Simulation summary

Calculations on a (013) slab of Ga8Ag3Ca3 in No. 71 with r2SCAN yield a work function of 3.32 eV.
With r2SCAN, we obtain for a (110) slab of ReCrV2 in No. 225 a work function of 4.71 eV.
Calculations on a (0001) slab of Sn4AuRh2 in No. 166 with r2SCAN yield a work function of 4.10 eV.
With r2SCAN, we obtain for a (170) slab of Zn2IrCe in No. 63 a work function of 3.32 eV.